Computed values

Compound, Space group, System, Functional, Remark, Valence band maximum below the vacuum level [eV], observed
Mg2AgAlS4, I-42m, "(100) surface, 14.2 Å film", DFT (LDA), -, 6.42, -
PRbS3, Immm, "(110) surface, 5.4 Å thick film", TASK, -, 5.52, -
ordered Sn0.5Ge0.5Te, Cm, "(010) surface, 6.4 Å thick film", HISS, -, 4.87, -
IScTe, Pmmn, "free-standing 2D crystal, 1 ML", HSE06+D3, -, 5.64, -
MgCd2ZnS4, R3m, "(11-20) surface, 8.0 Å film", DFT-r2SCAN, -, 6.39, -
magnesium sesquicarbide (Mg2C3), C2/m, "(100) surface, 18.6 Å thick film", mBEEF, -, 4.21, -
FeIO6Sr, P312, "(11-20) surface, 5.2 Å thick film", DFT-HSE06, not the ground state, 7.25, -
Br2Li4O, I4/mmm, "(100) surface, 5.8 Å thick film", HSE12s, -, 6.65, -
HfS9SeSn4, -, "neutral V_S defect (site 2 of 9) in a sheet, 30-atom supercell", DFT-PBEsol, -, 5.48, -
BiNaRbTl, R3m, "(11-20) surface, 10.6 Å thick film", SCAN, -, 3.04, -
Ni4O5Zn, -, "(001) thin film, ≈7-Å-thick layer, film plane {110} in the underlying cubic frame, outermost Ni exchanged for Mn", DFT-r2SCAN, -, 3.88, -
MoSe4Ta, Cm, "free-standing 2D crystal, 1 ML", rVV10, -, 5.47, -
rubidium calcium fluoride (RbCaF3), P4/mbm, "(101) surface, 14.5 Å thick film", r2SCAN+D3(BJ)-ATM, -, 7.88, -
ordered Ba0.5Ca0.5S, P63/mmc, "(11-20) surface, 8.3 Å thick film", DFT-PBEsol, -, 3.97, -
ordered AlP0.5As0.5, -, "(110) thin film, about 8 Å thick, with antimony in place of the outermost arsenic", WC, -, 5.34, -
ordered Sn0.5Ge0.5Se, P21/m, "free-standing 2D crystal, 2L", DFT-r2SCAN, -, 4.81, -
Hf2S3Te, -, sheet, DFT-r2SCAN, -, 5.23, -
PdPt3S8, R-3m, "free-standing 2D crystal, 2L", HSE06+D3, -, 6.57, -
NiAs-type barium oxide, -, "(10-10) surface, 9.7 Å thick film", DFT-r2SCAN, -, 1.79, BaO (Fm-3m): ionisation energy = 5 eV (photoemission threshold)
Br2CaHg, R-3m, "(11-20) surface, 14.5 Å thick film", DFT-r2SCAN, -, 5.24, -
Mg2STe, R3m, "(11-20) surface, 6.4 Å film", WC, -, 5.68, -
Al2SiTe, I-42d, "(110) surface, 14.7 Å thick film", optB88-vdW, -, 5.02, -
Lu2ZrO5, Cmcm, "(001) surface, 5.4 Å film", DFT-r2SCAN, -, 4.55, -
Ca4InSb, P4/mmm, "(101) surface, 12.9 Å thick film", DFT-HSE06, doubtful: this k-mesh is coarse for a metal, 2.54, -